Be on Ti's site in amorphous TiB2, mean over sites by RPBE on r²SCAN geometries (remark: not checked against measurements; a learned potential made the glass; some hops end in hardly any well; sites were chosen for an easy hop of the host's atom) → barrier to hop into a neighbouring Ti vacancy 0.46 eV